DFT results

Calculations on interstitial O at the asymmetric 70° grain boundary (10 -6 -4 1)/(8 -6 -2 -9) in hcp Ru (site ranked 2 of 137 from the most stable by a learned potential, 0.99 solute atoms per nm²) with RPBE (remark: not checked against measurements) yield a segregation energy from its most stable site in bulk Ru (negative if bound) of -2.31 eV.